Formula; Symmetry; System; experiment; Functional; Formation energy from the elements [eV atom⁻¹]
IrNiZr; P63/mmc; -; -; r2SCAN meta-GGA; -0.71
β-Ge3N4; -; -; Ge3N4 (phase not stated): formation enthalpy -15.7 kcal/mol (298 K); r2SCAN meta-GGA; -0.16
AlN3SiSr; P21; -; -; r2SCAN+rVV10; -1.53
SbScTe3; P21/m; -; -; r2SCAN+rVV10; -0.77
CaO6RuSrY; Pc; -; -; r2SCAN meta-GGA; -2.72
Ba8ZnNi7F32; P1; -; -; r2SCAN+U; -3.29
Ba3O4Sn; Pnma; -; -; r2SCAN meta-GGA; -2.46
Ag11Ba3; Immm; -; -; r2SCAN-L; -0.19
AgCaF4; I4/mcm; -; -; r2SCAN meta-GGA; -2.80
FeVTe3; P21/m; -; -; r2SCAN+rVV10; -0.30
BiGe16LiO48Zn14; R3; treated as non-magnetic; -; r2SCANh; -1.76
rock salt CTa; Fm-3m; -; formation enthalpy -34.2 kcal/mol, or -0.742 eV/atom (NaCl type, 298 K); DFT-LDA; -0.69
celestine (O4SSr); -; -; formation enthalpy -1453.2 kJ/mol, or -2.5102 eV/atom (celestite, 298 K); r2SCAN meta-GGA; -2.42
CaF6LuNa; Imm2; -; -; HSEsol; -3.92
Ag24CoSn7; Imm2; -; -; r2SCAN meta-GGA; 0.07
HgO4W; C2/c; -; formation enthalpy -937 kJ/mol (298 K); HSE06 hybrid DFT; -1.54